Co2InSb (space group Fm-3m) (at 4 GPa) was studied in PET-OMat-S (machine-learned potential), where its mean atomic volume equals 15 Å^3/atom.

GeSc2Te4 (space group Cccm, No. 66) was studied in PBE, where its mean atomic volume equals 29 Å^3/atom.